Calculations on Ag₂Co₃Cu₃ (P3m1, no. 156) with hybrid DFT (HSE06) yield a DOS near EF (about ±0.2 eV) of 0.299 states/eV per atom, a spin polarization P close to the Fermi level of -22.11 % and a largest local magnetic moment (spin contribution) of 2.263 μB.